Cd₃Hg₃S₂Se₄ [P3̄m1] (in the Cd₃Sn₃S₂Se₄ lattice) was studied in r²SCAN, where its electronic DOS in a window of about ±0.4 eV centered on the Fermi energy equals 0.356 states/eV per atom. Within rev-vdW-DF2, LaCo₂BSi [I4mm] is found to have an electronic DOS in a window of about ±0.4 eV centered on the Fermi energy of 0.581 states/eV per atom. Nb4TaW [P2/m] was studied in optB88-vdW, where its electronic DOS in a window of about ±0.4 eV centered on the Fermi energy equals 1.167 states/eV per atom. VTa₄TiC₆ [P3̄m1] was studied in GGA-PBEsol, where its electronic DOS in a window of about ±0.4 eV centered on the Fermi energy equals 0.350 states/eV per atom, its shear modulus (VRH average) equals 220.9 GPa, its E_VRH equals 539.6 GPa, its elastic constant C11 equals 607.8 GPa, its elastic constant C12 equals 162.5 GPa and its elastic constant C13 equals 201.5 GPa. Within r²SCAN, V2NiPd5 [I4/mmm] (remark: doubtful) is found to have an electronic DOS in a window of about ±0.4 eV centered on the Fermi energy of 0.932 states/eV per atom, a spin polarisation near the Fermi level of 72.79 %, a highest Γ-point phonon frequency of the simulation cell of 257.3 cm⁻¹, a max. atomic spin moment ms of 1.788 μB and an enthalpy of mixing ΔH_mix from the Pm3̄m end members VPd₃ and VNi₃ of 26.70 meV atom⁻¹. Ti₃W₂Al [P4/mmm] was studied in BEEF-vdW, where its electronic DOS in a window of about ±0.4 eV centered on the Fermi energy equals 1.041 states/eV per atom. Ta₄V₃ [P6/mmm] was studied in LDA+SOC, where its electronic DOS in a window of about ±0.4 eV centered on the Fermi energy equals 1.091 states/eV per atom. Within BEEF-vdW, SnSiTe3 [P-31m] is found to have an electronic DOS in a window of about ±0.4 eV centered on the Fermi energy of 0.403 states/eV per atom. Pt2Ni2AgIrAl6 [I4mm] was studied in r²SCAN, where its electronic DOS in a window of about ±0.4 eV centered on the Fermi energy equals 0.318 states/eV per atom and its highest Γ-point phonon frequency of the simulation cell equals 369.4 cm⁻¹. Within SCAN+rVV10, Hf₃Te₂ [I4/mmm] is found to have an electronic DOS in a window of about ±0.4 eV centered on the Fermi energy of 0.528 states/eV per atom. VSe₂ [R3̄m] was studied in r2SCAN+D3(BJ)-ATM, where its electronic DOS in a window of about ±0.4 eV centered on the Fermi energy equals 0.588 states/eV per atom, its spin polarisation near the Fermi level equals 77.98 % and its max. atomic spin moment ms equals 1.300 μB. Within r²SCAN, TaTi2Ni6Al3 [Immm] is found to have an electronic DOS in a window of about ±0.4 eV centered on the Fermi energy of 0.710 states/eV per atom, a highest Γ-point phonon frequency of the simulation cell of 337.2 cm⁻¹ and an enthalpy of mixing ΔH_mix from the Fm3̄m end members TiNi₂Al and TaNi₂Al of 1.033 meV atom⁻¹. La₆AsP₃Se₂ [C2] (biaxially strained by +2.4% in the (100) plane, cell otherwise fixed) was studied in rev-vdW-DF2, where its electronic DOS in a window of about ±0.4 eV centered on the Fermi energy equals 0.386 states/eV per atom. Within r²SCAN, CoWMo₆ [C2/m] (remark: not the ground state) is found to have an electronic DOS in a window of about ±0.4 eV centered on the Fermi energy of 0.640 states/eV per atom, a spin polarisation near the Fermi level of -0.14 %, a highest Γ-point phonon frequency of the simulation cell of 264.6 cm⁻¹ and a max. atomic spin moment ms of 1.898 μB. Within GGA-PBEsol, ordered In₃AsSe₀.₅S₁.₅ [C2] is found to have an electronic DOS in a window of about ±0.4 eV centered on the Fermi energy of 0.272 states/eV per atom, a shear modulus (VRH average) of 32.98 GPa, an E_VRH of 85.10 GPa, a highest Γ-point phonon frequency of the simulation cell of 207.4 cm⁻¹, a Hill-averaged Poisson ratio of 0.290 and a longitudinal sound speed in the polycrystalline material of 4.215 km/s. Mg₃Hf₃NiPd₅ [Cmm2] was studied in TPSS, where its electronic DOS in a window of about ±0.4 eV centered on the Fermi energy equals 0.602 states/eV per atom. Within r²SCAN, InAlBSb₃ [Cm] is found to have an electronic DOS in a window of about ±0.4 eV centered on the Fermi energy of 0.080 states/eV per atom. Within HISS, Al₃SbTe₂ [C2/m] is found to have an electronic DOS in a window of about ±0.4 eV centered on the Fermi energy of 0.239 states/eV per atom. CrMo₂Fe₆Si₃ [Immm] was studied in HSE06, where its electronic DOS in a window of about ±0.4 eV centered on the Fermi energy equals 0.197 states/eV per atom, its spin polarisation near the Fermi level equals 72.91 % and its max. atomic spin moment ms equals 2.374 μB. Ta5Ge [P2/m] was studied in LDA, where its electronic DOS in a window of about ±0.4 eV centered on the Fermi energy equals 0.815 states/eV per atom. Ta6CN5 [Amm2] was studied in GGA-PBEsol, where its electronic DOS in a window of about ±0.4 eV centered on the Fermi energy equals 0.126 states/eV per atom, its shear modulus (VRH average) equals 191.7 GPa, its E_VRH equals 479.9 GPa, its Hill-averaged Poisson ratio equals 0.252, its longitudinal sound speed in the polycrystalline material equals 6.362 km/s and its polycrystalline transverse sound velocity equals 3.665 km/s. Within LDA (VWN), Mn₂RuAl₃ [P4/mmm] is found to have an electronic DOS in a window of about ±0.4 eV centered on the Fermi energy of 0.854 states/eV per atom, a spin polarisation near the Fermi level of -57.97 % and a max. atomic spin moment ms of 2.165 μB. WPt₄ [I4/m] was studied in LDA, where its electronic DOS in a window of about ±0.4 eV centered on the Fermi energy equals 0.808 states/eV per atom. Within r2SCAN+SOC, ordered NbMoS₀.₅Se₃.₅ [P3m1] is found to have an electronic DOS in a window of about ±0.4 eV centered on the Fermi energy of 0.381 states/eV per atom. Within SOGGA, Hf₂ZrSnSe₄S₄ [C2/m] is found to have an electronic DOS in a window of about ±0.4 eV centered on the Fermi energy of 0.197 states/eV per atom. ZrSe [Cmcm] was studied in r²SCAN, where its electronic DOS in a window of about ±0.4 eV centered on the Fermi energy equals 0.379 states/eV per atom. Nb₂V₂Au₃ [P3m1] was studied in LDA (remark: not the ground state), where its electronic DOS in a window of about ±0.4 eV centered on the Fermi energy equals 1.149 states/eV per atom, its spin polarisation near the Fermi level equals 6.44 % and its max. atomic spin moment ms equals 1.491 μB. Within vdW-DF-C09, Mg₆Ti₂NbPb₃ [C2/m] is found to have an electronic DOS in a window of about ±0.4 eV centered on the Fermi energy of 0.709 states/eV per atom. BaPtZnIn [Cm] was studied in LDA, where its electronic DOS in a window of about ±0.4 eV centered on the Fermi energy equals 0.586 states/eV per atom. BaCaN4 [C2] was studied in HSE06, where its electronic DOS in a window of about ±0.4 eV centered on the Fermi energy equals 0.368 states/eV per atom and its highest Γ-point phonon frequency of the simulation cell equals 1677 cm⁻¹. Ta₄Nb₃ [P6/mmm] was studied in TM, where its electronic DOS in a window of about ±0.4 eV centered on the Fermi energy equals 0.964 states/eV per atom. In₃PtSn₈ [Pm3̄m] was studied in HSE06 (remark: doubtful), where its electronic DOS in a window of about ±0.4 eV centered on the Fermi energy equals 0.326 states/eV per atom.